First-principles data

When monoclinic Ga<sub>2</sub>O<sub>3</sub> is calculated with r2SCAN + 3- and 4-phonon and isotope scattering (remark: not checked against measurements; the longest shear waves are probably too slow), the average scattering rate τ⁻¹ of 1 THz phonons at room temperature is 15 ns⁻¹.

We ran r2SCAN + 3- and 4-phonon and isotope scattering on wurtzite ZnO [P6<sub>3</sub>mc, hexagonal] (remark: not checked against measurements) and found that its average scattering rate τ⁻¹ of 1.5 THz phonons at room temperature is 14 ns⁻¹, its average scattering rate τ⁻¹ of 2 THz phonons at room temperature is 22 ns⁻¹, its average scattering rate τ⁻¹ of 3 THz phonons at room temperature is 72 ns⁻¹ and its average scattering rate τ⁻¹ of 4 THz phonons at room temperature is 120 ns⁻¹.